First-principles data

When MgTi3O6 (Ia-3) is calculated with DFT (r2SCAN) (remark: the magnetic order is undecided), the largest atomic moment is 0.45 μB, the magnetisation is 0.20 T, the size of the spin polarisation at Fermi level is 89 % and the lead of parallel spins over the best other order is 1 meV per magnetic atom.